Computed values

At the ωB97M-V/SMD//B3LYP-D4 level, the first intermediate in the aqueous cleavage of the Si-O bond of Si(OH)F2-OSi(OH)3 (a cluster model of SiO2) by two HF (3 further explicit waters, etchant at 1 mol/L, its parts already together, associative path; at this point: adduct) shows a Wiberg bond order (WBO) of the silicon–oxygen bond to the leaving group of 0.67, an IAO net charge q(Si) of the central atom of 2.01 e and an intrinsic atomic orbital (IAO) charge of the departing oxygen of -1.02 e.

According to r2SCAN, Y,H-codoped polar orthorhombic ZrO$_2$ (Pca2₁) with Y on 3.12% of cation sites and H on 1.56% of anion sites (stress-free, one SQS (Zr$_{31}$YO$_{63}$H), homogeneous switching, polar layers become spacers and spacers become polar) (remark: the same calculation in r2SCAN+rVV10 missed its lab check; real films switch at far lower fields) has a forward-switching intrinsic E$_c$, from the steepest gradient of the energy–polarization path of 9.4 MV/cm and an E$_c$,int from the path's maximum slope, backward direction of 8.9 MV/cm.

According to PBEsol, the band of the antisymmetric Si-O stretch of OH bonded to Si (one mode per cell) at the reacting site before the step Si-O-H* + HfCl4 → Si-O-HfCl3* + HCl (earlier: SiCl4 binds at O-H and loses Cl as HCl, then H2O replaces the grafted group's Cl with OH, releasing HCl (three times)) on SiO$_2$(101) (α-cristobalite, 4.9 single silanols/nm²) (simulation cell of 1.6 nm²) (remark: not checked against measurements; rough, from few k-points) has an infrared band strength per cell, summed over the two in-plane axes of 100 km/mol.

According to r2SCAN, Ru diffusion along the coincidence interface of Cu(111) with β-Si$_3$N$_4$(0001) (lattices matched 9:1 by surface cells, in-plane rotation 0°, Si$_3$N$_4$ lattice strained to fit by -0.3% and -0.3%) (remark: this method missed its lab check; an idealized interface; may depend on the cell's width) has a change in diffusion activation energy from bulk to boundary (direction of lowest activation energy) of -0.02 eV and an activation energy of the triple product sδD_gb minus that of bulk diffusion (easiest direction) of -0.45 eV.

According to HSE06, a Lu dopant on a Hf site neighboring a Zr dopant on a Hf site (Lu$_{Hf}$–Zr$_{Hf}$) in baddeleyite-type HfO$_2$ (charge +1, spin 1, about C1 symmetry, nucleus: O with 2 Hf at 2.12 to 2.13 Å, 1 Zr at 2.17 Å and 1 O at 2.34 Å, 5.04 Å from the atom with the most spin) has a local p-channel spin population (PAW-sphere projection) of 0.391 electrons.

At the harmonic transition-state theory on rev-vdW-DF2 level, the elementary step HfBr$_4$* + H* → HfBr$_3$* + HBr* on Hf/N-terminated HfN(100) (remark: this method missed its lab check on barriers; freeing the products takes more than this barrier; a reactant or product has no intact minimum) shows a base-10 logarithm of the per-site forward rate constant in s⁻¹ at 200 °C and unit coverages of -20.3, a base-10 logarithm of the per-site forward rate constant in s⁻¹ at 300 °C and unit coverages of -14.3 and a base-10 logarithm of the per-site forward rate constant in s⁻¹ at 400 °C and unit coverages of -10.1.

At the PBEsol (partly with r2SCAN force constants) + T-matrix and Boltzmann transport level, Ti on Ga's site in zinc-blende GaAs [F-43m] (charge -1, 2 unpaired electrons, no free-carrier scattering, 1e20 defects/cm³) (remark: the same calculation in r2SCAN missed its lab check on dopants that give free carriers; the defect's scattering is probably a little low; leaves out scattering by the defect's spin or reorientation; from a small supercell, whose images affect the defect strongly; the force constants are rough; sensitive to a small gap between the defect's levels) shows a lattice thermal conductivity at 300 K with defect scattering from force-constant changes only of 22.2 W/m·K.

According to HISS, S on N's site with added H near the interface of SiO2 on the polar faces of GaN (3.9 Å into the GaN from interface 1, the Ga face, (0001), of GaN against SiO2) (remark: one site in one model; the same calculation in HSE06 missed its lab check) has a Fermi level position above the GaN VBM where the stable charge state changes between +2 and 0 of 3.09 eV.